Simulation summary

Cu at the Σ5 (210)[001] symmetric tilt grain boundary in bcc Mo, one solute atom per 0.89 nm²
functional: RPBE
remark: the same calculation in r2SCAN missed its lab check
segregation energy at the most stable site, relative to a substitutional site in bulk Mo (negative = favorable segregation): -0.90 eV

gas-phase Rh⁻ loss from Rh(CO)⁻ with CO as the neutral fragment
functional: ωB97M-V//ωB97X-D3(BJ)
remark: not checked against measurements; unsure, as CCSD(T) disagrees; an atom's spin-orbit lowering may be too small
dissociation energy at 0 K: 2.00 eV

Si, substitutional Tc atom, charge +1, spin 1, about Td symmetry
functional: r2SCAN on HSE06 geometries
remark: not fully relaxed
spin population summed over all Si atoms: 0.26 electrons
spin population summed over all Tc atoms: 1.75 electrons

an O vacancy near the interface of Al2O3 on As-terminated In0.5Ga0.5As(001), 1.0 Å into the amorphous Al2O3 from interface 1, the upper As-terminated (001) face of In0.5Ga0.5As against Al2O3, total charge 0, reaction: the O vacancy + H2 → 2 H on its cations
functional: r2SCAN
remark: one path at one site in one model; the products have a lower arrangement; not checked against measurements
back-reaction barrier, E<sub>b</sub>,rev: 1.30 eV
energy of reaction (final minus initial state): -0.78 eV

gas-phase dissociative electron attachment e⁻ + HNsBu2 → CH3CH2CH(CH3)NH + CH3CHCH2CH3⁻, parent molecule: di-sec-butylamine
functional: ωB97M-V//ωB97X-D3(BJ)
remark: not checked against measurements
thermodynamic energy threshold E<sub>thr</sub> at 0 K: 3.61 eV

gaseous InCl3(OH2), name: aquatrichloroindium
functional: ωB97M-V//ωB97X-D3(BJ)
cation relaxation energy (E<sub>relaxed</sub> − E<sub>neutral</sub> geometry): -1.06 eV
ΔE for relaxation of the anion from the neutral geometry to a weakly bound fragment complex: -1.52 eV

Sb substituting for Si at the coincidence interface of tetragonal WSi2(110) with Ta-terminated WC-type TaN(0001), one solute atom per 0.71 nm², matched at 4:9 surface cells, rotated by 0.2°, TaN strained by 3.1% and 2.3%
functional: r2SCAN
remark: not checked against measurements; an idealized interface, with no sites tried inside the TaN; the host has moments that may be an artifact; the conductor would break within itself first
FS segregation energy on the TaN side of the fracture with respect to substitutional solute in bulk WSi<sub>2</sub> (negative favors segregation): -3.98 eV

alpha-cristobalite SiO<sub>2</sub> (101) surface carrying 4.9 × 10¹⁴ single silanols/cm², band of the rock of CH3 bonded to N (mixed with the antisymmetric N-C stretch of CH3 bonded to N; the 4th highest in wavenumber of 4 such; one mode per cell) at the reacting site after the step O-H* + SiMe2(NMe2)2 → O-SiMe2(NMe2)* + HNMe2, 1.6 nm² cell
functional: PBEsol
remark: such values missed their lab check in r2SCAN+rVV10; the product may have lower forms
wave number (harmonic): 1034 cm^-1

amorphous Si3N4 with 4.3 NH2 and 4.3 NH per nm², reaction N-H* + SiH3Cl → N-SiH3* + HCl, 1.16 nm² cell, gas at 10 Pa
functional: transition-state theory on HSE06-D3(BJ)//r2SCAN+rVV10
remark: r2SCAN+rVV10 missed its lab check on sticking probabilities; its edge-sharing tetrahedra may be unusually reactive; one patch of a glass that a learned potential made; the adsorbed by-product has given its proton to another atom; the slab has a lower form
log10(k_−1/s⁻¹) for the reverse step at 250 °C: 5.6

h-BN (P63/mmc), B on N's site next to interstitial H, at the measured lattice, charge -1, Cs symmetry, atom: the defect's B, with 1 H and 3 B as neighbours
functional: r2SCAN
highest local vibrational mode (LVM) frequency with only this atom allowed to move: 1098 cm^-1
Einstein wavenumber along the intermediate principal axis (all other atoms fixed): 1086 cm^-1
lowest principal Einstein frequency of the atom with the rest of the lattice held fixed: 608 cm^-1

the gas-phase reaction BCl(OiPr)2 → BCl(OiPr) + OiPr
functional: a collision-limit estimate on r2SCAN-D4//PBE0-D3(BJ)
remark: not checked against measurements
log₁₀ of the upper-bound high-pressure-limit rate coefficient in s⁻¹ at 200 °C: -38.1
log₁₀ of the upper-bound high-pressure-limit rate coefficient in s⁻¹ at 300 °C: -27.8
log₁₀ of the upper-bound high-pressure-limit rate coefficient in s⁻¹ at 400 °C: -20.6

gas-phase dissociative electron attachment e⁻ + ZrCp(OH) → Zr(OH)⁻ + Cp
functional: r2SCAN-D4//ωB97X-D3(BJ)
remark: not checked against measurements
thermodynamic energy threshold E<sub>thr</sub> at 0 K: 4.02 eV

the gas-phase dissociative ionization e⁻ + SnH(OMe)3 → Sn(OMe)3⁺ + H + 2 e⁻
functional: r2SCAN-D4//ωB97X-D3(BJ)
remark: not checked against measurements
thermodynamic energy threshold E<sub>thr</sub> at 0 K: 10.43 eV

interstitial O at the coincidence interface of tetragonal MoSi2(110) with Si-terminated 3C-SiC(111), one solute atom per 0.71 nm², matched at 4:9 surface cells, rotated by 0.1°, SiC strained by -2% and -2.3%
functional: RPBE
remark: not checked against measurements; an idealized interface, with no sites tried inside the SiC
interstitial segregation energy from bulk MoSi<sub>2</sub> at the lowest-energy segregation site (negative if exothermic): -4.13 eV

V<sub>3</sub>GeN (#63), r2SCAN structure, axes a < c < b
functional: LAK + Boltzmann transport with a constant mean free path
remark: not checked against measurements; a lower, magnetic state may exist
transverse orbital magnetoresistance Δρ/ρ at Bλ = 100 T nm (averaged over three axes): 2.0 %
transverse orbital magnetoresistance Δρ/ρ at Bλ = 1000 T nm (averaged over three axes): 39 %
orbital Δρ<sub>∥</sub>/ρ<sub>0</sub> averaged over three axes at Bℓ = 100 T·nm: 0.84 %
orbital Δρ<sub>∥</sub>/ρ<sub>0</sub> averaged over three axes at Bℓ = 1000 T·nm: 16 %

polar orthorhombic (Pca21) HfO2 with Si on 6.25% of the cation sites and uncompensated vacancies on 3.12% of the O sites, stress-free, one quasi-random Hf30Si2O62 cell, single domain, axis 1 the long one and 3 along the polarization as counted from fluorite
functional: r2SCAN+rVV10
remark: not checked against measurements
elastic constant C<sub>11</sub>: 366 GPa
elastic constant C<sub>22</sub>: 395 GPa
elastic constant C<sub>33</sub>: 378 GPa
elastic constant C<sub>23</sub>: 138 GPa
elastic constant C<sub>13</sub>: 111 GPa
elastic constant C<sub>12</sub>: 149 GPa